compound & symmetry & case & functional & remark & result \\
\hline
ScGe2SbS5 & - & freestanding sheet & TPSS & - & calculated energy gap 0.91 eV \\
tetragonal Al2In3As5 & I-4m2 & on the lattice of In3Al2P5 & PBEsol & - & calculated minimum direct band gap 0.842 eV \\
Ag6AsPO8 & P23 & - & vdW-DF & - & density of states N(E) averaged over approximately EF ± 0.4 eV 0.058 states/eV per atom \\
monoclinic BiSbSeTe2 & C2/m & - & r2SCAN+D3(BJ) & doubtful: the gap is so narrow that the bands may be crossed or inverted & calculated energy gap 0.09 eV \\